{"compound": "TaRu", "space_group": "P4/mmm", "method": "HSEsol", "N(E) within ~0.2 eV of EF [states/eV per atom]": 0.658, "mean Fermi velocity ⟨vF⟩ [10⁵ m/s]": 7.678}